DFT results

NpCuSbO (space group P4/nmm, #129), strained +5.4% in shear between [110] and [001] by r2SCAN+SOC -> net spin moment 0.79 Bohr magnetons per atom
Pt2ZnGe2 (space group P-3m1, #164) by HISS+SOC -> DOS within ~0.2 eV of EF 0.194 states/eV per atom
PuGe2 (space group C2/c, #15), under uniaxial strain of +0.75% in the [001] direction by HSE -> DOS within ~0.4 eV of EF 0.342 states/eV per atom, maximum atom-resolved spin moment 4.918 μB
C2H6Br5SeTa (space group Cmc2_1, #36), 2 GPa by RS-DDH -> theoretical bandgap energy 3.37 eV
CuZn4O5 (space group Immm, #71) by r²SCAN -> DOS within ~0.2 eV of EF 0.209 states/eV per atom, spin polarization P close to the Fermi level -99.99 %, maximum atom-resolved spin moment 0.610 μB
LiTiRhSn (space group F-43m), on the lattice of LiZrRhSn by r²SCAN -> CBM effective mass 0.97 m0
MgCu4P2 (space group P4_2/mnm, #136) by GGA-PBEsol -> formation energy per atom -0.26 eV atom⁻¹
YCo2Al2 (space group I4/mmm, #139) by mBEEF -> cell volume per atom 15.7 Å³/atom